Relaxed structures from a DFT study of a Si vacancy near the interface of pseudomorphic Si on Si0.75Ge0.25(001)

They can include metastable forms and reference structures, such as a clean host or a free molecule. Learned potentials proposed many of the starting structures, and made any amorphous part.

A periodic cell (Ge30Si209, charge +2), relaxed in r2SCAN:
239
Lattice="12.287 0 0 0 12.287 0 0 0 32.6992" pbc="T T T"
Si 7.99 0.596 0.686
Si 11.674 1.863 0.691
Si 3.068 3.054 0.71
Si 6.745 4.319 0.689
Ge 10.442 5.518 0.712
Si 1.848 6.74 0.707
Si 5.523 7.992 0.705
Ge 9.207 9.211 0.711
Ge 0.636 10.398 0.689
Si 4.31 11.665 0.713
Si 6.166 6.159 2.047
Ge 0.017 0.018 2.078
Si 3.696 1.22 2.071
Ge 7.38 2.458 2.072
Si 11.072 3.659 2.095
Si 2.432 4.889 2.052
Si 9.844 7.369 2.109
Si 1.245 8.553 2.098
Si 4.906 9.822 2.077
Si 8.555 11.072 2.077
Si 5.525 1.806 3.443
Si 0.612 4.306 3.44
Ge 4.293 5.54 3.42
Si 7.99 6.765 3.421
Si 3.073 9.213 3.448
Si 6.738 10.442 3.443
Si 1.886 0.606 3.45
Si 9.251 3.049 3.457
Si 11.691 7.96 3.457
Ge 10.407 11.667 3.477
Ge 1.225 2.449 4.84
Ge 4.919 3.651 4.849
Ge 8.615 4.913 4.826
Si 0.009 6.126 4.828
Si 3.651 7.379 4.814
Si 7.37 8.591 4.766
Si 11.081 9.794 4.801
Si 2.497 11.067 4.8
Si 6.151 12.283 4.814
Si 9.816 1.246 4.866
Si 7.968 0.639 6.19
Si 11.647 1.834 6.234
Si 3.065 3.066 6.246
Si 6.775 4.282 6.229
Si 10.482 5.507 6.213
Si 1.845 6.736 6.187
Ge 5.539 7.947 6.167
Ge 9.228 9.16 6.17
Ge 0.631 10.455 6.186
Si 4.311 11.712 6.17
Si 1.228 8.57 7.535
Si 0.006 0.019 7.597
Si 3.695 1.226 7.577
Si 7.377 2.451 7.582
Si 11.065 3.678 7.592
Si 2.458 4.912 7.575
Si 6.146 6.1 7.58
Si 9.821 7.309 7.571
Ge 4.942 9.863 7.557
Ge 8.629 11.075 7.575
Si 1.856 0.625 8.938
Si 5.531 1.858 8.931
Si 9.22 3.052 8.948
Si 0.626 4.297 8.942
Si 4.311 5.484 8.929
Si 7.989 6.7 8.923
Ge 11.67 7.98 8.943
Ge 3.044 9.219 8.94
Si 6.788 10.437 8.956
Si 10.483 11.681 8.977
Ge 6.183 0.009 10.318
Si 9.835 1.227 10.317
Si 1.272 2.47 10.294
Si 4.921 3.671 10.317
Si 8.575 4.884 10.297
Si 0.037 6.125 10.314
Ge 3.7 7.325 10.333
Ge 7.408 8.566 10.326
Si 11.062 9.841 10.343
Si 2.405 11.073 10.308
Si 8.033 0.624 11.715
Ge 11.719 1.822 11.688
Si 3.084 3.07 11.679
Si 6.758 4.284 11.684
Ge 10.436 5.555 11.667
Si 1.837 6.726 11.712
Si 5.553 7.93 11.717
Si 9.251 9.228 11.729
Si 0.613 10.431 11.691
Ge 4.258 11.673 11.691
Si 7.404 2.468 13.044
Si 1.248 8.59 13.031
Si 3.655 1.245 13.062
Ge 11.073 3.713 13.119
Si 2.478 4.899 13.055
Si 6.17 6.119 13.075
Si 9.824 7.378 13.088
Ge 4.942 9.779 13.1
Si 8.614 11.061 13.069
Si 0.013 12.239 13.076
Si 1.85 0.568 14.41
Ge 5.54 1.837 14.425
Si 9.195 3.096 14.45
Si 4.298 5.507 14.437
Si 7.994 6.755 14.445
Si 10.45 11.657 14.42
Si 0.699 4.314 14.47
Ge 11.724 7.987 14.481
Si 3.016 9.187 14.464
Si 6.793 10.446 14.461
Si 3.747 7.378 15.749
Ge 9.814 1.221 15.806
Ge 1.246 2.418 15.803
Si 4.945 3.705 15.813
Si 8.629 4.932 15.803
Si 7.378 8.594 15.791
Si 11.035 9.851 15.814
Si 2.457 11.048 15.797
Si 6.146 12.262 15.816
Ge 0.178 6.136 15.962
Si 0.607 10.441 17.139
Si 4.292 11.672 17.149
Si 7.956 0.596 17.188
Si 11.67 1.833 17.192
Si 3.104 3.093 17.155
Si 6.785 4.315 17.165
Si 10.474 5.519 17.197
Si 5.517 7.988 17.169
Si 9.206 9.206 17.171
Si 3.691 1.23 18.52
Si 7.364 2.458 18.517
Si 11.035 3.666 18.539
Si 2.421 4.913 18.481
Si 6.145 6.146 18.512
Si 9.816 7.363 18.519
Si 1.201 8.647 18.537
Si 4.913 9.839 18.511
Si 8.588 11.045 18.525
Si 12.281 12.277 18.536
Si 4.265 5.567 19.823
Si 3.079 9.19 19.846
Si 1.843 0.614 19.858
Si 5.524 1.847 19.868
Si 9.196 3.058 19.883
Si 0.593 4.319 19.85
Si 7.977 6.758 19.878
Si 11.668 7.956 19.857
Si 6.75 10.439 19.877
Si 10.435 11.658 19.871
Si 9.821 1.218 21.226
Si 1.235 2.461 21.21
Si 4.882 3.692 21.195
Si 8.59 4.912 21.222
Si 12.282 6.139 21.233
Si 3.677 7.37 21.228
Si 7.362 8.597 21.228
Si 11.061 9.827 21.221
Si 2.442 11.052 21.209
Si 6.138 12.286 21.221
Si 7.98 0.606 22.575
Si 11.667 1.848 22.561
Si 3.062 3.078 22.568
Si 6.735 4.308 22.557
Si 10.432 5.524 22.576
Si 1.837 6.756 22.579
Si 5.524 7.982 22.578
Si 9.213 9.203 22.571
Si 0.613 10.435 22.571
Si 4.297 11.661 22.562
Si 0 0.003 23.917
Si 3.675 1.222 23.913
Si 7.356 2.455 23.912
Si 11.052 3.683 23.925
Si 2.45 4.913 23.93
Si 6.135 6.138 23.928
Si 9.825 7.366 23.929
Si 1.225 8.598 23.931
Si 4.909 9.825 23.925
Si 8.601 11.053 23.925
Si 1.839 0.613 25.273
Si 5.522 1.833 25.267
Si 9.202 3.069 25.268
Si 0.607 4.298 25.279
Si 4.295 5.523 25.279
Si 7.982 6.75 25.278
Si 11.668 7.983 25.28
Si 3.069 9.213 25.279
Si 6.756 10.435 25.275
Si 10.443 11.673 25.273
Si 9.822 1.228 26.627
Si 1.224 2.456 26.63
Si 4.908 3.676 26.624
Si 8.594 4.906 26.629
Si 12.282 6.14 26.633
Si 3.682 7.368 26.628
Si 7.37 8.594 26.628
Si 11.057 9.829 26.628
Si 2.455 11.058 26.627
Si 6.139 12.281 26.625
Si 7.98 0.609 27.979
Si 11.669 1.842 27.981
Si 3.071 3.066 27.981
Si 6.751 4.288 27.979
Si 10.438 5.519 27.981
Si 1.842 6.755 27.981
Si 5.527 7.978 27.977
Si 9.213 9.213 27.979
Si 0.615 10.442 27.979
Si 4.297 11.669 27.981
Si 3.685 1.226 29.337
Si 7.365 2.448 29.336
Si 11.056 3.682 29.341
Si 2.458 4.912 29.331
Si 6.133 6.133 29.329
Si 9.823 7.365 29.327
Si 1.231 8.6 29.332
Si 4.916 9.821 29.326
Si 8.598 11.056 29.334
Si 0.002 12.285 29.33
Si 1.844 0.609 30.688
Si 5.525 1.837 30.697
Si 9.209 3.061 30.687
Si 0.621 4.297 30.686
Si 4.296 5.524 30.693
Si 7.976 6.751 30.676
Si 11.671 7.976 30.672
Si 3.082 9.205 30.684
Si 6.753 10.439 30.682
Si 10.447 11.674 30.68
Si 9.834 1.222 32.045
Si 1.232 2.454 32.041
Si 8.575 4.905 32.024
Si 0.02 6.147 32.032
Si 7.343 8.587 32.027
Si 11.055 9.819 32.008
Si 2.495 11.056 32.026
Si 6.143 12.277 32.045
Si 4.904 3.682 32.051
Si 3.684 7.366 32.053

A periodic cell (Ge30Si209, charge +2), relaxed in r2SCAN:
239
Lattice="12.287 0 0 0 12.287 0 0 0 32.6992" pbc="T T T"
Si 7.985 0.611 0.685
Si 11.668 1.879 0.691
Si 3.063 3.069 0.709
Si 6.739 4.334 0.688
Ge 10.437 5.534 0.712
Si 1.844 6.755 0.707
Si 5.518 8.008 0.704
Ge 9.203 9.227 0.711
Ge 0.632 10.413 0.689
Si 4.306 11.681 0.712
Si 6.159 6.173 2.044
Ge 0.011 0.034 2.077
Si 3.69 1.236 2.07
Ge 7.374 2.473 2.071
Si 11.067 3.675 2.095
Si 2.426 4.904 2.051
Si 9.837 7.384 2.108
Si 1.238 8.568 2.098
Si 4.9 9.838 2.077
Si 8.549 11.087 2.077
Si 1.879 0.624 3.448
Si 5.518 1.823 3.441
Si 0.605 4.323 3.441
Ge 4.286 5.556 3.419
Si 7.981 6.78 3.417
Si 3.066 9.229 3.447
Si 6.73 10.458 3.443
Si 9.244 3.066 3.456
Si 11.684 7.976 3.456
Ge 10.4 11.684 3.476
Si 6.143 0.014 4.812
Ge 1.22 2.466 4.84
Ge 4.912 3.67 4.848
Ge 8.607 4.931 4.825
Si 12.285 6.142 4.829
Si 3.641 7.394 4.813
Si 7.359 8.603 4.763
Si 11.071 9.809 4.799
Si 2.487 11.084 4.796
Si 9.808 1.264 4.864
Si 7.959 0.658 6.188
Si 11.639 1.853 6.231
Si 3.058 3.086 6.247
Si 6.766 4.301 6.227
Si 10.472 5.524 6.216
Si 1.836 6.752 6.187
Ge 5.527 7.963 6.168
Ge 9.216 9.173 6.163
Ge 0.622 10.472 6.183
Si 4.3 11.732 6.163
Si 1.215 8.586 7.533
Ge 4.924 9.883 7.55
Si 12.283 0.037 7.591
Si 3.69 1.244 7.574
Si 7.371 2.474 7.58
Si 11.057 3.693 7.592
Si 2.447 4.93 7.577
Si 6.131 6.116 7.584
Si 9.805 7.327 7.573
Ge 8.615 11.086 7.564
Si 1.847 0.644 8.929
Si 5.525 1.88 8.93
Si 9.21 3.073 8.948
Si 0.615 4.314 8.946
Si 4.296 5.5 8.936
Si 7.973 6.721 8.926
Ge 11.658 7.997 8.942
Ge 3.032 9.237 8.937
Si 6.77 10.459 8.945
Si 10.467 11.692 8.962
Ge 6.179 0.031 10.315
Si 9.819 1.231 10.301
Si 1.261 2.482 10.292
Si 4.906 3.682 10.324
Si 8.565 4.906 10.299
Si 0.023 6.144 10.316
Ge 3.687 7.347 10.337
Ge 7.371 8.597 10.32
Si 11.052 9.862 10.337
Si 2.395 11.095 10.299
Si 8.029 0.641 11.724
Ge 11.691 1.825 11.664
Si 3.061 3.085 11.691
Si 6.746 4.306 11.678
Ge 10.425 5.578 11.67
Si 1.826 6.741 11.712
Si 5.535 7.954 11.729
Si 9.227 9.259 11.708
Si 0.609 10.448 11.687
Ge 4.25 11.696 11.684
Si 7.384 2.485 13.04
Si 1.247 8.613 13.028
Si 3.645 1.248 13.071
Ge 11.052 3.7 13.087
Si 2.469 4.92 13.062
Si 6.151 6.129 13.073
Si 9.785 7.43 13.068
Ge 4.915 9.83 13.104
Si 8.61 11.07 13.082
Si 0.002 12.255 13.067
Si 1.81 0.579 14.441
Ge 5.518 1.856 14.432
Si 9.169 3.114 14.437
Si 0.648 4.305 14.415
Si 4.305 5.533 14.428
Si 7.984 6.776 14.437
Ge 11.689 8.046 14.444
Si 3.013 9.19 14.481
Si 6.788 10.462 14.466
Si 10.473 11.674 14.451
Ge 9.787 1.245 15.797
Ge 1.237 2.459 15.808
Si 4.916 3.725 15.815
Si 8.588 4.94 15.802
Ge 0.012 6.126 15.817
Si 3.711 7.368 15.798
Si 7.395 8.614 15.794
Si 11.071 9.88 15.848
Si 2.472 11.063 15.791
Si 6.127 12.276 15.809
Si 7.939 0.606 17.193
Si 11.662 1.828 17.173
Si 3.099 3.097 17.175
Si 6.757 4.321 17.163
Si 10.422 5.51 17.172
Si 1.878 6.78 17.163
Si 5.548 8.002 17.155
Si 9.241 9.228 17.18
Si 4.27 11.67 17.179
Si 3.697 1.247 18.52
Si 7.36 2.471 18.517
Si 11.046 3.679 18.536
Si 2.465 4.925 18.541
Si 6.144 6.159 18.515
Si 9.819 7.364 18.516
Si 4.922 9.833 18.513
Si 8.583 11.056 18.526
Si 12.283 12.286 18.505
Si 1.247 8.56 18.552
Si 1.851 0.593 19.839
Si 10.45 11.646 19.847
Si 5.531 1.853 19.879
Si 9.205 3.067 19.873
Si 0.61 4.306 19.861
Si 4.306 5.546 19.874
Si 7.979 6.765 19.875
Si 11.652 8.012 19.852
Si 3.07 9.258 19.859
Si 6.751 10.446 19.883
Si 6.142 0.007 21.226
Si 9.839 1.23 21.213
Si 1.213 2.453 21.206
Si 4.913 3.695 21.226
Si 8.595 4.92 21.221
Si 0.01 6.152 21.215
Si 3.671 7.378 21.218
Si 7.368 8.605 21.229
Si 11.054 9.834 21.234
Si 2.457 11.073 21.235
Si 7.992 0.608 22.568
Si 11.672 1.842 22.569
Si 3.067 3.07 22.56
Si 6.756 4.306 22.576
Si 10.438 5.543 22.563
Si 1.837 6.773 22.573
Si 5.52 8.002 22.571
Si 9.208 9.22 22.582
Si 0.611 10.451 22.578
Si 4.303 11.685 22.581
Si 12.285 0.006 23.931
Si 3.682 1.239 23.927
Si 7.377 2.461 23.92
Si 11.061 3.697 23.916
Si 2.447 4.916 23.916
Si 6.134 6.149 23.922
Si 9.826 7.378 23.928
Si 1.223 8.611 23.932
Si 4.911 9.839 23.93
Si 8.599 11.064 23.933
Si 1.841 0.625 25.28
Si 5.531 1.848 25.273
Si 9.215 3.08 25.271
Si 0.61 4.309 25.275
Si 4.294 5.531 25.27
Si 7.98 6.765 25.275
Si 11.667 7.994 25.281
Si 3.068 9.225 25.279
Si 6.754 10.45 25.281
Si 10.442 11.681 25.283
Si 6.138 0.007 26.63
Si 9.829 1.24 26.632
Si 1.226 2.468 26.631
Si 4.913 3.691 26.625
Si 8.594 4.919 26.627
Si 12.282 6.151 26.632
Si 3.679 7.376 26.623
Si 7.371 8.607 26.629
Si 11.055 9.838 26.634
Si 2.455 11.068 26.631
Si 7.981 0.624 27.98
Si 11.672 1.856 27.985
Si 3.072 3.081 27.98
Si 6.752 4.305 27.981
Si 10.437 5.533 27.98
Si 1.841 6.766 27.98
Si 5.525 7.987 27.973
Si 9.212 9.224 27.983
Si 0.614 10.453 27.982
Si 4.296 11.682 27.984
Si 0.002 0.01 29.333
Si 3.683 1.24 29.337
Si 7.363 2.462 29.337
Si 11.054 3.696 29.341
Si 2.457 4.925 29.331
Si 6.133 6.148 29.331
Si 9.821 7.376 29.33
Si 1.23 8.611 29.333
Si 4.913 9.831 29.324
Si 8.597 11.07 29.334
Si 1.842 0.624 30.689
Si 5.522 1.852 30.696
Si 9.206 3.075 30.688
Si 0.619 4.312 30.686
Si 4.293 5.538 30.693
Si 7.973 6.766 30.678
Si 11.669 7.989 30.673
Si 3.079 9.218 30.684
Si 6.75 10.452 30.68
Si 10.445 11.688 30.68
Si 6.139 0.004 32.043
Si 9.829 1.237 32.046
Si 1.227 2.469 32.041
Si 4.899 3.696 32.05
Si 8.571 4.919 32.025
Si 0.016 6.162 32.032
Si 7.34 8.602 32.027
Si 11.052 9.834 32.008
Si 2.492 11.07 32.027
Si 3.681 7.38 32.053

A periodic cell (Ge30Si209, net moment 2 μB), relaxed in r2SCAN:
239
Lattice="12.287 0 0 0 12.287 0 0 0 32.6992" pbc="T T T"
Si 7.986 0.601 0.687
Si 11.668 1.867 0.692
Si 3.065 3.058 0.71
Si 6.741 4.323 0.689
Ge 10.437 5.523 0.712
Si 1.844 6.744 0.708
Si 5.518 7.995 0.706
Ge 9.202 9.215 0.711
Ge 0.631 10.402 0.691
Si 4.307 11.669 0.715
Si 6.165 6.166 2.049
Ge 0.014 0.026 2.081
Si 3.695 1.227 2.074
Ge 7.38 2.465 2.075
Si 11.071 3.667 2.097
Si 2.432 4.896 2.054
Si 9.842 7.377 2.111
Si 1.244 8.56 2.101
Si 4.905 9.829 2.081
Si 8.553 11.079 2.08
Si 5.523 1.819 3.448
Si 0.61 4.32 3.444
Ge 4.291 5.553 3.425
Si 7.988 6.78 3.426
Si 6.735 10.455 3.45
Si 1.882 0.62 3.454
Si 9.249 3.063 3.462
Si 11.689 7.974 3.462
Si 3.07 9.226 3.453
Ge 10.404 11.681 3.483
Si 6.15 0.012 4.822
Ge 1.225 2.466 4.847
Ge 8.618 4.931 4.833
Si 0.01 6.143 4.834
Si 3.653 7.395 4.82
Si 7.372 8.607 4.774
Si 11.081 9.809 4.81
Si 2.495 11.084 4.806
Si 9.815 1.264 4.873
Ge 4.921 3.668 4.856
Si 7.966 0.661 6.2
Si 11.646 1.858 6.243
Si 6.776 4.305 6.236
Si 10.484 5.531 6.223
Si 1.845 6.759 6.195
Ge 5.538 7.971 6.178
Ge 9.228 9.184 6.182
Ge 0.631 10.478 6.197
Si 4.307 11.735 6.177
Si 3.064 3.09 6.253
Si 1.231 8.594 7.547
Si 0.009 0.048 7.61
Si 3.696 1.254 7.586
Si 7.379 2.48 7.59
Si 11.067 3.703 7.605
Si 2.461 4.938 7.585
Si 6.149 6.125 7.591
Si 9.824 7.333 7.585
Ge 4.94 9.891 7.567
Ge 8.631 11.102 7.59
Si 5.532 1.894 8.941
Si 4.31 5.517 8.942
Si 7.99 6.73 8.936
Si 1.858 0.66 8.952
Si 9.218 3.085 8.96
Si 0.629 4.327 8.957
Ge 11.674 8.01 8.96
Ge 3.044 9.249 8.956
Si 6.785 10.47 8.963
Si 10.488 11.717 8.995
Ge 6.184 0.05 10.324
Si 9.844 1.267 10.337
Si 1.276 2.506 10.315
Si 4.919 3.708 10.334
Si 8.576 4.915 10.316
Si 0.042 6.155 10.333
Ge 7.4 8.601 10.332
Si 2.413 11.111 10.322
Ge 3.704 7.357 10.355
Si 11.071 9.877 10.361
Si 8.035 0.663 11.724
Ge 11.721 1.874 11.72
Si 3.08 3.122 11.708
Si 6.752 4.327 11.701
Ge 10.438 5.585 11.68
Si 1.838 6.766 11.736
Si 5.56 7.969 11.733
Si 9.244 9.265 11.725
Si 0.627 10.467 11.711
Ge 4.272 11.711 11.702
Si 3.659 1.286 13.071
Si 7.403 2.506 13.056
Si 2.481 4.953 13.102
Si 6.153 6.152 13.104
Si 9.822 7.424 13.079
Si 1.265 8.633 13.062
Ge 4.934 9.824 13.11
Si 8.62 11.099 13.075
Si 0.023 12.28 13.095
Ge 11.1 3.77 13.167
Si 1.857 0.625 14.431
Ge 5.539 1.872 14.442
Si 8.006 6.78 14.437
Si 10.459 11.691 14.433
Si 9.194 3.131 14.457
Si 0.699 4.413 14.541
Si 4.3 5.569 14.48
Ge 11.692 8.046 14.457
Si 3.062 9.216 14.48
Si 6.807 10.473 14.459
Ge 9.814 1.254 15.811
Ge 1.252 2.481 15.835
Si 4.931 3.739 15.833
Si 8.621 4.959 15.817
Si 7.423 8.62 15.79
Si 11.064 9.89 15.834
Si 2.463 11.08 15.798
Si 6.147 12.281 15.821
Si 3.695 7.413 15.872
Ge 0.12 6.294 16.014
Si 5.592 8.001 17.133
Si 0.617 10.531 17.132
Si 7.959 0.609 17.189
Si 11.662 1.875 17.2
Si 3.112 3.12 17.2
Si 6.782 4.326 17.174
Si 10.449 5.552 17.205
Si 9.235 9.227 17.171
Si 4.299 11.673 17.156
Si 2 7.035 17.505
Si 12.266 0.015 18.519
Si 3.688 1.234 18.519
Si 7.367 2.463 18.523
Si 11.05 3.704 18.546
Si 6.142 6.151 18.522
Si 9.816 7.381 18.536
Si 4.882 9.793 18.483
Si 8.572 11.045 18.522
Si 2.478 4.962 18.569
Si 2.944 8.963 19.583
Si 1.838 0.577 19.852
Si 5.532 1.816 19.874
Si 9.209 3.058 19.881
Si 0.624 4.284 19.881
Si 4.336 5.478 19.906
Si 7.975 6.748 19.881
Si 11.636 7.938 19.897
Si 6.722 10.408 19.863
Si 10.426 11.651 19.866
Si 2.393 10.887 21.046
Si 9.813 1.203 21.221
Si 1.226 2.42 21.217
Si 4.929 3.638 21.243
Si 8.592 4.899 21.228
Si 12.278 6.116 21.231
Si 3.657 7.337 21.172
Si 7.35 8.582 21.223
Si 11.043 9.8 21.206
Si 6.124 12.246 21.21
Si 5.495 7.968 22.548
Si 0.608 10.401 22.532
Si 4.239 11.573 22.472
Si 7.968 0.58 22.569
Si 11.663 1.814 22.567
Si 3.062 3.037 22.569
Si 6.759 4.271 22.586
Si 10.433 5.501 22.581
Si 1.839 6.73 22.563
Si 9.198 9.191 22.567
Si 3.654 1.152 23.866
Si 7.365 2.421 23.926
Si 11.047 3.654 23.926
Si 2.448 4.885 23.917
Si 6.119 6.123 23.909
Si 9.818 7.35 23.92
Si 1.218 8.574 23.909
Si 4.889 9.802 23.9
Si 8.589 11.033 23.923
Si 0 12.25 23.899
Si 5.501 1.788 25.238
Si 1.831 0.583 25.26
Si 9.206 3.038 25.278
Si 0.604 4.277 25.272
Si 4.287 5.502 25.269
Si 7.968 6.737 25.264
Si 11.663 7.965 25.269
Si 3.056 9.193 25.265
Si 6.736 10.419 25.26
Si 10.442 11.645 25.263
Si 9.829 1.199 26.627
Si 1.223 2.433 26.618
Si 4.898 3.643 26.6
Si 8.585 4.889 26.617
Si 12.276 6.123 26.623
Si 3.674 7.35 26.617
Si 7.358 8.58 26.617
Si 11.052 9.808 26.624
Si 2.448 11.036 26.621
Si 6.128 12.259 26.618
Si 7.975 0.591 27.97
Si 11.67 1.825 27.978
Si 3.065 3.051 27.972
Si 6.739 4.267 27.963
Si 10.428 5.508 27.971
Si 1.834 6.743 27.974
Si 5.517 7.964 27.969
Si 9.203 9.199 27.972
Si 0.608 10.427 27.976
Si 4.288 11.654 27.977
Si 3.681 1.215 29.333
Si 7.362 2.435 29.327
Si 11.052 3.672 29.333
Si 2.454 4.901 29.324
Si 6.126 6.117 29.317
Si 9.815 7.353 29.322
Si 1.226 8.588 29.33
Si 4.91 9.808 29.323
Si 8.592 11.043 29.33
Si 0.001 12.272 29.33
Si 1.841 0.604 30.688
Si 5.521 1.831 30.692
Si 9.204 3.055 30.681
Si 0.615 4.293 30.681
Si 4.289 5.518 30.688
Si 7.966 6.743 30.67
Si 11.663 7.971 30.669
Si 3.075 9.199 30.683
Si 6.747 10.432 30.68
Si 10.441 11.668 30.677
Si 9.83 1.221 32.044
Si 1.229 2.453 32.04
Si 4.901 3.679 32.048
Si 8.572 4.902 32.021
Si 0.016 6.145 32.03
Si 7.339 8.582 32.025
Si 11.052 9.817 32.007
Si 2.493 11.053 32.028
Si 6.141 12.275 32.044
Si 3.682 7.363 32.051

A periodic cell (Ge30Si209, charge -1, net moment 1 μB), relaxed in r2SCAN:
239
Lattice="12.287 0 0 0 12.287 0 0 0 32.6992" pbc="T T T"
Si 7.992 0.595 0.687
Si 11.674 1.861 0.691
Si 3.07 3.052 0.71
Si 6.747 4.318 0.69
Ge 10.442 5.517 0.713
Si 1.85 6.738 0.708
Si 5.525 7.99 0.706
Ge 9.208 9.21 0.712
Ge 0.637 10.396 0.69
Si 4.314 11.663 0.714
Ge 0.02 0.019 2.083
Si 3.702 1.22 2.075
Ge 7.385 2.459 2.078
Si 11.077 3.66 2.099
Si 2.438 4.89 2.056
Si 6.172 6.16 2.052
Si 9.848 7.371 2.114
Si 1.25 8.553 2.103
Si 4.911 9.823 2.083
Si 8.558 11.073 2.083
Si 0.616 4.312 3.447
Ge 4.297 5.544 3.429
Si 7.994 6.773 3.432
Si 1.889 0.611 3.456
Si 5.529 1.81 3.453
Si 9.255 3.055 3.467
Si 11.695 7.967 3.466
Si 3.077 9.217 3.457
Si 6.741 10.447 3.455
Ge 10.409 11.673 3.488
Si 6.156 0.003 4.83
Ge 8.623 4.923 4.84
Si 0.016 6.134 4.839
Si 3.66 7.386 4.827
Si 7.379 8.599 4.784
Si 11.087 9.801 4.816
Si 2.501 11.075 4.811
Si 9.82 1.256 4.88
Ge 1.232 2.456 4.85
Ge 4.927 3.659 4.863
Si 7.973 0.652 6.21
Si 11.654 1.847 6.249
Si 6.782 4.294 6.246
Si 10.491 5.521 6.231
Si 1.852 6.748 6.202
Ge 5.545 7.959 6.189
Ge 9.236 9.177 6.194
Ge 0.638 10.467 6.205
Si 4.312 11.724 6.186
Si 3.069 3.08 6.261
Si 0.017 0.038 7.62
Si 3.699 1.243 7.595
Si 7.383 2.468 7.604
Si 11.078 3.692 7.61
Si 2.467 4.927 7.594
Si 6.155 6.111 7.605
Si 9.831 7.323 7.596
Si 1.237 8.582 7.556
Ge 4.944 9.879 7.578
Ge 8.641 11.096 7.607
Si 7.999 6.716 8.949
Si 1.862 0.648 8.967
Si 5.531 1.881 8.954
Si 9.232 3.071 8.966
Si 0.636 4.317 8.969
Si 4.314 5.502 8.957
Ge 11.682 7.996 8.972
Ge 3.049 9.233 8.97
Si 6.791 10.457 8.975
Si 10.501 11.71 9.014
Ge 6.18 0.033 10.337
Si 1.284 2.497 10.331
Si 8.597 4.896 10.324
Ge 7.402 8.587 10.346
Si 2.415 11.095 10.335
Si 9.861 1.266 10.359
Si 4.92 3.692 10.352
Si 0.05 6.143 10.351
Ge 3.705 7.34 10.372
Si 11.079 9.862 10.375
Si 8.039 0.65 11.724
Si 3.079 3.109 11.735
Si 6.772 4.305 11.698
Ge 10.45 5.574 11.705
Si 5.563 7.948 11.75
Si 9.251 9.248 11.737
Si 0.634 10.446 11.731
Ge 4.271 11.678 11.725
Ge 11.736 1.889 11.757
Si 1.842 6.749 11.761
Si 3.662 1.26 13.084
Si 7.42 2.489 13.059
Si 2.494 4.944 13.139
Si 6.172 6.12 13.098
Si 9.826 7.412 13.101
Si 1.264 8.611 13.094
Ge 4.906 9.778 13.148
Si 8.606 11.084 13.072
Si 0.024 12.27 13.1
Ge 11.142 3.8 13.233
Si 1.857 0.595 14.446
Ge 5.555 1.846 14.442
Si 8.002 6.769 14.443
Si 10.436 11.699 14.416
Si 9.206 3.132 14.469
Si 4.336 5.556 14.484
Ge 11.694 8.02 14.494
Si 3.056 9.107 14.55
Si 6.797 10.444 14.462
Si 0.741 4.486 14.652
Ge 9.812 1.25 15.815
Ge 1.274 2.471 15.845
Si 4.939 3.703 15.823
Si 8.624 4.956 15.823
Si 7.384 8.595 15.802
Si 11.017 9.902 15.794
Si 2.447 11.026 15.799
Si 6.143 12.252 15.82
Si 3.61 7.25 15.958
Ge 0.214 6.421 16.224
Si 5.531 7.946 17.12
Si 0.582 10.435 17.137
Si 7.954 0.592 17.187
Si 11.675 1.85 17.199
Si 3.141 3.073 17.221
Si 6.782 4.309 17.17
Si 10.452 5.55 17.213
Si 9.212 9.208 17.16
Si 4.292 11.627 17.151
Si 1.074 8.383 18.216
Si 2.471 5.03 18.324
Si 3.707 1.186 18.508
Si 7.37 2.45 18.517
Si 11.063 3.693 18.54
Si 6.13 6.132 18.517
Si 9.768 7.361 18.543
Si 4.887 9.763 18.477
Si 8.57 11.03 18.518
Si 12.271 12.269 18.515
Si 2.964 9.051 19.672
Si 1.842 0.581 19.844
Si 0.69 4.317 19.777
Si 4.258 5.482 19.803
Si 11.656 7.951 19.812
Si 5.531 1.814 19.867
Si 9.216 3.051 19.869
Si 7.945 6.739 19.884
Si 6.717 10.402 19.854
Si 10.425 11.646 19.859
Si 2.417 10.945 21.102
Si 9.819 1.202 21.214
Si 1.23 2.455 21.167
Si 4.9 3.668 21.189
Si 8.589 4.892 21.217
Si 0.002 6.111 21.168
Si 3.654 7.326 21.15
Si 7.341 8.579 21.223
Si 11.052 9.793 21.186
Si 6.133 12.249 21.206
Si 11.679 1.825 22.537
Si 3.062 3.044 22.54
Si 10.451 5.502 22.541
Si 1.83 6.73 22.535
Si 5.484 7.958 22.537
Si 9.207 9.184 22.549
Si 0.607 10.405 22.531
Si 4.259 11.601 22.498
Si 7.976 0.578 22.562
Si 6.741 4.271 22.554
Si 3.662 1.176 23.867
Si 7.36 2.428 23.905
Si 11.055 3.66 23.9
Si 2.446 4.888 23.895
Si 6.121 6.119 23.895
Si 9.827 7.341 23.9
Si 1.22 8.57 23.896
Si 4.892 9.798 23.896
Si 8.599 11.026 23.91
Si 0 12.26 23.886
Si 1.834 0.588 25.25
Si 5.507 1.799 25.236
Si 7.974 6.731 25.246
Si 6.744 10.413 25.249
Si 9.209 3.044 25.253
Si 0.608 4.278 25.256
Si 4.285 5.502 25.253
Si 11.666 7.963 25.257
Si 3.057 9.191 25.256
Si 10.446 11.649 25.253
Si 9.829 1.206 26.612
Si 1.225 2.435 26.609
Si 4.902 3.65 26.596
Si 8.59 4.888 26.605
Si 12.28 6.121 26.613
Si 3.677 7.348 26.608
Si 7.367 8.574 26.605
Si 11.057 9.808 26.612
Si 2.45 11.037 26.611
Si 6.134 12.258 26.605
Si 7.979 0.592 27.96
Si 11.671 1.826 27.969
Si 3.068 3.05 27.965
Si 6.745 4.269 27.957
Si 10.433 5.506 27.963
Si 1.838 6.74 27.967
Si 5.524 7.961 27.959
Si 9.209 9.197 27.963
Si 0.612 10.426 27.968
Si 4.293 11.652 27.967
Si 3.686 1.213 29.326
Si 7.365 2.434 29.321
Si 11.056 3.67 29.328
Si 2.458 4.899 29.32
Si 6.132 6.117 29.314
Si 9.821 7.351 29.316
Si 1.231 8.586 29.323
Si 4.916 9.806 29.314
Si 8.598 11.043 29.321
Si 0.004 12.271 29.323
Si 1.845 0.6 30.683
Si 5.526 1.829 30.688
Si 9.207 3.052 30.678
Si 0.62 4.289 30.678
Si 4.295 5.515 30.685
Si 7.973 6.741 30.667
Si 11.669 7.967 30.665
Si 3.082 9.195 30.678
Si 6.753 10.43 30.674
Si 10.446 11.665 30.673
Si 9.835 1.216 32.041
Si 1.234 2.448 32.038
Si 4.907 3.675 32.047
Si 8.577 4.899 32.02
Si 0.022 6.141 32.028
Si 3.688 7.359 32.05
Si 7.345 8.58 32.023
Si 11.057 9.813 32.004
Si 2.499 11.049 32.025
Si 6.147 12.271 32.041
